Simulation summary

Formula, Space group, Functional, Result
KSiBO4, I-4, r2SCAN, mass density 2.74 g cm⁻³; energy relative to competing phases 40 meV atom⁻¹; cohesion energy 6.00 eV per atom
ThRhSi3, I4mm, r2SCAN, mass density 7.93 g cm⁻³; energy relative to competing phases -15 meV atom⁻¹; cohesion energy 5.91 eV per atom; N(EF) 0.31 per eV per atom
NaPdGe, P4/nmm, r2SCAN+rVV10, mass density 5.49 g cm⁻³; cohesion energy 3.58 eV per atom; N(EF) 0.319 per eV per atom
NaVO2(OH)2, Pnma, r2SCAN, mass density 2.35 g cm⁻³; energy relative to competing phases 63 meV atom⁻¹; cohesion energy 4.62 eV per atom
Na2HgO2, I4/mmm, r2SCAN+rVV10, mass density 6.19 g cm⁻³; energy relative to competing phases -146 meV atom⁻¹; cohesion energy 2.97 eV per atom
LiGe2N3, Cmc21, r2SCAN, mass density 4.86 g cm⁻³; energy relative to competing phases -133 meV atom⁻¹; cohesion energy 4.40 eV per atom
Pd2Pt3Ga, P63/mcm, PBEsol, mass density 16.37 g cm⁻³; N(EF) 0.71 per eV per atom
BaCCl, C2/m, r2SCAN, mass density 3.68 g cm⁻³; energy relative to competing phases 57 meV atom⁻¹; cohesion energy 5.16 eV per atom